r²SCAN+rVV10 predicts that Cr$_2$CCl$_2$ (R-3m) has a mass density of 4.23 g cm⁻³, a ΔE vs. competing phases of 5 meV/atom and a cohesive energy E$_c$ of 4.44 eV/atom.

DFT-PBE gives rubidium lutetium chloride (Rb$_3$LuCl$_6$) (Fm-3m) a mass density of 2.89 g cm⁻³, a ΔE vs. competing phases of 54 meV/atom and a cohesive energy E$_c$ of 3.62 eV/atom.